Simulation summary

Q: What does PET-OMat-S (machine-learned potential) give for the (100) surface of In4GaNAs4 in I-4 (13.6 Å film)?
A: The specific surface energy is 0.7 J m-2.

Task: estimate the r²SCAN+SOC result for the (100) surface plane of tetragonal V5Ga3 in I-4m2 (5.5 Å thick film).
Answer: near-Fermi-level density of states (DOS, window half-width ≈ 0.2 eV) 1.014 states/eV per atom

Q: What does r²SCAN+D3(BJ) give for the (001) surface plane of monoclinic Y2Nb2C3 in C2/m (10.9 Å thick film)?
A: The electron work function is 3.7 eV.

Task: estimate the PET-MAD-S 1.6 (machine-learned potential) result for La3Al3Si in Imm2.
Answer: Voigt–Reuss–Hill shear modulus 26.00 GPa, Young's modulus E in the Hill approximation 67.27 GPa, VRH Poisson's ratio 0.294, polycrystalline longitudinal sound velocity 4.351 km s⁻¹, transverse elastic wave velocity in the polycrystal 2.351 km s⁻¹ and elastic Debye temperature θ_D 262.0 K

Task: estimate the DFT (PBEsol) result for the neutral Cd vacancy (site 3 of 5) in orthorhombic Cd5ZnSTe5 in Pmm2 (relative to the pure elements, supercell of 24 atoms).
Answer: ΔE_f 2.4 eV

Q: What does r2SCAN meta-GGA give for Sn substituting for Al in CuHg2AlTe4 in Pmn21 (1 in 4) (remark: doubtful)?
A: The energy of substitution is 1.5 eV.

Q: What does DFT (PBEsol) give for a Lu atom occupying a Mg lattice site in AlB2-type MgB2 in P6/mmm (site fraction 1/24)?
A: The near-Fermi-level density of states (DOS, window half-width ≈ 0.4 eV) is 0.221 states/eV per atom.

Task: estimate the r2SCAN meta-GGA result for RuCu3O6 in R-3 (remark: doubtful).
Answer: near-Fermi-level density of states (DOS, window half-width ≈ 0.4 eV) 0.387 states/eV per atom and spin polarization near the Fermi level -21.83 %